* Ruddlesden-Popper Ca4Ti3O10, (001) film at +2% biaxial strain, space group Pc, the ideal Ruddlesden-Popper cell's axes a ≤ b: PBEsol on r2SCAN+rVV10 geometries (remark: not checked against measurements; the Ruddlesden-Popper cell can't hold tilts that may lower it) average Born effective charge of Ca along the a axis 2.42 e, bb component of the Born effective charge tensor averaged over Ca sites 2.42 e, average c-axis Born charge of calcium 2.56 e, average Born effective charge of Ti along the a axis 6.21 e, bb component of the Born effective charge tensor averaged over Ti sites 6.21 e, average c-axis Born charge of titanium 5.99 e
* amorphous MgSiO3, reaction Mg-O + NH3 → Mg-NH2 + H-O of one molecule with one Mg-O bond, mean over 3 typical bonds: r2SCAN+rVV10 (remark: this method missed its lab check on reaction energies; a learned potential made the glass; the search is unsure in glasses with a metal; at some sites the attacked bond doesn't fully break) reaction energy ΔE referenced to the isolated molecule and the bare glass, negative if favorable 1.56 eV
* amorphous In-Ga oxide (In:Ga = 1:5), O atom (bonded to 1 In and 1 Ga; 3.58 Å from the defect) at an O vacancy with one H 2.9 Å away (charge -1; as H on metal; the missing O was bonded to 4 Ga; the metals nearest to the vacant site are Ga at 1.4 Å, Ga at 1.5 Å, Ga at 2.4 Å, Ga at 3.5 Å and Ga at 3.8 Å): DFT (r2SCAN) (remark: not checked against measurements; a learned potential made the glass; metals trap two of the electrons, and in HSE06 such forms are almost never as stable as charge +1; without the cell's charged background, about 0.2 eV higher per unit of positive charge; with the core hole its sign may differ) initial-state chemical shift of the O 1s binding energy from its mean in the defect-free film -0.69 eV, initial-state O 1s core-level binding energy shift relative to the same atom in the defect-free structure -0.25 eV
* amorphous In-Ga-Zn oxide (In:Ga:Zn = 2:3:1), Zn atom (bonded to 4 O at 1.86 to 2.05 Å), defect-free, quenched sample 5: r2SCAN with semicore states (remark: such values missed their lab check; a learned potential made the glass) zinc-67 quadrupolar coupling C_Q 26.4 MHz
* rutile GeO2, Al–Al complex (Al_Ge–Al_Ge), charge 0, spin 1, about Cs symmetry, nucleus: O with 2 Ge at 1.85 to 1.89 Å and 1 Al at 1.89 Å, 2.67 Å from the atom with the most spin, mean of 2 alike: DD-PBE0 on HSE06 geometries isotropic ¹⁷O hyperfine constant A_iso -1.81 MHz, ¹⁷O anisotropic hfi parameter (A∥ − a)/2 -2.52 MHz, quadrupolar coupling constant χ of oxygen-17 6.08 MHz, spin density integrated over the atom's Voronoi cell 0.034 electrons
* a-InGaZnO4 (low density, 4.75 g/cc), In atom (bonded to 5 O; 3.94 Å from the defect) at interstitial H (charge -1; as a hydroxyl; nearest metals In at 2.5 Å, Zn at 2.7 Å, Zn at 2.7 Å, In at 3.6 Å and Ga at 3.6 Å): DFT (r2SCAN) (remark: such values missed their lab check, which had only other elements; a learned potential made the glass; metals trap two of the electrons, and in HSE06 such forms are almost never as stable as charge +1) ¹¹⁵In quadrupolar coupling constant C_Q 96 MHz, electric field gradient asymmetry parameter 0.67
* C replacing O, plus added H, near the interface of an amorphous HfO2 layer on amorphous InGaZnO4, z = 1.0 Å into amorphous InGaZnO4, with z = 0 at interface 2: HISS (remark: one site in one model; the passivant doesn't stay bonded at the defect; includes a wider rearrangement of the stack; not checked against measurements) energy required to remove the H atom to a free neutral atom at fixed defect charge +4 1.64 eV
* initially bare Al(110), then modified (added Br: 17.8 per nm²), recoil ejection of Br from the surface, kick along the outward normal to the Br atom, which has 1 Br-Al bond to the surface and is outermost, 0.90 nm² cell at 0 K, one trajectory after a recoil of 5.424 eV: r2SCAN molecular dynamics ΔE_pot(t = 15.4 fs) 0.57 eV, ΔE_pot(t = 32.02 fs) 1.35 eV, ΔE_pot(t = 47.72 fs) 2.02 eV, ΔE_pot(t = 69.84 fs) 2.70 eV, ΔE_pot(t = 99.27 fs) 2.73 eV, ΔE_pot(t = 141.59 fs) 2.55 eV
* H-terminated Si(100)-(2×1) (one H per dimer atom) after addition of 3.4 HF per nm², recoil ejection of H from the surface, H coordinated to 1 Si of the surface, topmost atom 1.92 Å higher, H kicked straight out along the normal, lateral cell area 1.18 nm², 0 K: HSE06 on r2SCAN geometries (remark: the same calculation in r2SCAN missed its lab check on differences between elements' cohesive energies) E_removal (neutral H to infinite separation, unrelaxed) 3.49 eV
* Ti substituting for Cu at the coincidence interface of Al-terminated θ-CuAl2(001) with O-terminated α-quartz SiO2(0001), one solute atom per 1.08 nm², matched at 3:5 surface cells, rotated by 15°, SiO2 strained by 3.5% and -0.4%: DFT-PBEsol (remark: not checked against measurements; an idealized interface, with no sites tried inside the SiO2; the partner has distorted) E_seg at the most stable segregation site, relative to a substitutional site in bulk CuAl2 (negative if bound) -0.83 eV
* initially clean Ru(0001) with 1.3 Cl atoms added per nm², recoil ejection of RuCl from the surface, kick along the outward normal to the group fragment of 1 Ru and 1 Cl as a whole with ligands that it shared with its neighbours, which has 9 Ru-Ru and 2 Cl-Ru bonds to the surface and whose Ru lies 1.95 Å below the highest atom, 0.76 nm² cell at 0 K, one trajectory after a recoil of 8.844 eV: r2SCAN molecular dynamics ΔE_pot(t = 15.64 fs) 1.22 eV, ΔE_pot(t = 32.31 fs) 2.56 eV, ΔE_pot(t = 50.37 fs) 3.76 eV, ΔE_pot(t = 71.49 fs) 5.16 eV, ΔE_pot(t = 94.24 fs) 6.07 eV, ΔE_pot(t = 124.44 fs) 7.08 eV
* a-Nb2O5, reaction Nb-O + H2S → Nb-SH + H-O of one molecule with one Nb-O bond, initial state with the molecule next to one 2.01 Å bond chosen for a low-lying TS, where the attacked Nb has 5 O neighbors and the leaving O has 2 Nb, at 151° to that bond: r2SCAN+rVV10 (remark: a learned potential made the glass; other bonds change too) d(Nb–O) between the attacked and leaving atoms 2.03 Å, r(Nb_attacked–S_molecule) 3.11 Å, distance between the attacking molecule's sulfur and the transferring hydrogen 1.34 Å, d(O_leaving–H_transferred) 2.58 Å